Simulation summary

Crystal; Space group; Functional; Remark; ΔE vs. anatase [meV atom⁻¹]
rutile titanium dioxide; -; DFT (LDA); doubtful: it includes the strain energy of another functional's geometry; 11.12
silica; C2/m; non-SCC DFTB (tight binding); -; -43.48